formula & symmetry & case & method & remark & computed E$_{g}$ [eV] & measured \\
\hline
TaOF2 & P4/mmm & - & HSE & - & 0.00 & - \\
potassium ytterbium diselenide & No. 194 & - & Hartree-Fock & 4f levels left out & 8.76 & - \\
PtAuNiGa & P4/mmm & 2 + 2 superlattice & DFT-LDA & - & 0.00 & - \\
LaFI2 & - & sheet, two layers, parallel, I over La & HSE06+D3 & - & 3.80 & - \\
A15 Ta$_{3}$Ge & - & - & rSCAN & - & 0.00 & band gap = 0 eV (A15 (Cr3Si type), a metal, no gap) \\
BaCaSTe & No. 11 & - & DFT-LDA & - & 1.46 & - \\
MgZnPN$_{3}$ & No. 8 & 2 + 2 superlattice & r2SCANh & - & 4.30 & - \\
zinc-blende germanium carbide & No. 216 & - & GW (G0W0 from HSE06) & - & 2.53 & - \\
SrCaCo$_{4}$Ga$_{4}$ & No. 22 & 1 + 1 superlattice & TASK & doubtful: the gap is so narrow that the bands may be crossed or inverted & 0.07 & - \\
SnPbSb$_{2}$O$_{4}$ICl & No. 8 & 2 + 2 superlattice & GGA-PBEsol & - & 1.37 & - \\
K$_{2}$ScInO$_{4}$ & No. 164 & 1 + 1 superlattice & GGA-PBEsol & - & 2.69 & - \\
Al$_{2}$S$_{2}$Te & No. 109 & - & GGA-PBEsol & - & 2.56 & - \\
CsRbZn$_{2}$P$_{2}$ & No. 164 & - & HSE & - & 1.26 & - \\
CaBi$_{2}$O$_{4}$ & No. 12 & - & HSE & - & 2.80 & - \\
RbBrCl2 & R-3m & - & DD-RSH-CAM & - & 5.43 & - \\
CsSrSb & No. 129 & - & HSE & - & 1.88 & - \\